Within binary-encounter-Bethe (BEB) theory on Hartree-Fock orbitals with an ωB97M-V threshold, gaseous Si(NMe2)3 (name: tris(dimethylamido)silicon) (remark: not checked against measurements) is found to have a peak value of the total electron ionisation cross-section Q_ion of 26.3 Å² and an electron energy at the peak of the ionisation cross section of 74 eV.
gaseous SiH(NsBu2) (name: (di-sec-butylamido)hydridosilicon) was studied in binary-encounter-Bethe (BEB) theory on Hartree-Fock orbitals with an ωB97M-V threshold (remark: not checked against measurements), where its peak value of the total electron ionisation cross-section Q_ion equals 26.5 Å² and its electron energy at the peak of the ionisation cross section equals 72 eV.
gaseous SiH2(NHtBu)2 (name: bis(tert-butylamino)silane (BTBAS)) was studied in binary-encounter-Bethe (BEB) theory on Hartree-Fock orbitals with an ωB97M-V threshold (remark: not checked against measurements), where its peak value of the total electron ionisation cross-section Q_ion equals 28.9 Å² and its electron energy at the peak of the ionisation cross section equals 76 eV.
Within binary-encounter-Bethe (BEB) theory on Hartree-Fock orbitals with an ωB97M-V threshold, gaseous Mg(allyl) (name: (allyl)magnesium) (remark: not checked against measurements) is found to have a peak value of the total electron ionisation cross-section Q_ion of 11.1 Å² and an electron energy at the peak of the ionisation cross section of 59 eV.
Within binary-encounter-Bethe (BEB) theory on Hartree-Fock orbitals with an ωB97M-V threshold, gaseous SnHMe (name: hydrido(methyl)tin) (remark: not checked against measurements) is found to have a peak value of the total electron ionisation cross-section Q_ion of 8.24 Å² and an electron energy at the peak of the ionisation cross section of 56 eV.
Within binary-encounter-Bethe (BEB) theory on Hartree-Fock orbitals with an ωB97M-V threshold, gaseous Hf(MeCp)Me(OMe) (name: methoxo(methyl)(methylcyclopentadienyl)hafnium) (remark: not checked against measurements; Hartree-Fock's electronic state may differ from DFT's) is found to have a peak value of the total electron ionisation cross-section Q_ion of 25.5 Å² and an electron energy at the peak of the ionisation cross section of 73 eV.
Within binary-encounter-Bethe (BEB) theory on Hartree-Fock orbitals with an ωB97M-V threshold, gaseous SnCl4(NCMe) (name: (acetonitrile)tetrachlorotin) (remark: not checked against measurements) is found to have a peak value of the total electron ionisation cross-section Q_ion of 21.3 Å² and an electron energy at the peak of the ionisation cross section of 72 eV.
Within binary-encounter-Bethe (BEB) theory on Hartree-Fock orbitals with an ωB97M-V threshold, gaseous TaCl5(NMe3) (name: pentachloro(trimethylamine)tantalum) (remark: not checked against measurements; Hartree-Fock's electronic state may differ from DFT's) is found to have a peak value of the total electron ionisation cross-section Q_ion of 28.3 Å² and an electron energy at the peak of the ionisation cross section of 74 eV.